B3LYP-D4/C-PCM with 12 explicit outer waters predicts that aqueous [In(C8H5O4)(OH)(H2O)4]⁺ (octahedral, singlet, ligand bound by 1 carboxyl O, protonated at carboxyl O; ligand, in any protonation state: phthalate) has a dav(In–O_carboxyl) of 2.169 Å, an In–O(H) bond length (avg.) of 2.103 Å, a mean indium–oxygen distance for inner-sphere water ligands of 2.224 Å, a number of solute–H···OH₂ hydrogen bonds to the outer waters of 7 and a number of solute–outer water hydrogen bonds with the solute as acceptor of 5.

B3LYP-D4/C-PCM with 12 explicit outer waters predicts that aqueous [In(C4H5NO4)(H2O)4]⁺ (capped trigonal prismatic, singlet, ligand bound by 1 amine N and 2 carboxyl O; ligand, in any protonation state: iminodiacetate) has a dav(In–O_carboxyl) of 2.223 Å, a mean length of the In–N bonds to the ligand's amine donors of 2.386 Å, a mean indium–oxygen distance for inner-sphere water ligands of 2.252 Å, a number of solute–H···OH₂ hydrogen bonds to the outer waters of 8 and a number of solute–outer water hydrogen bonds with the solute as acceptor of 3.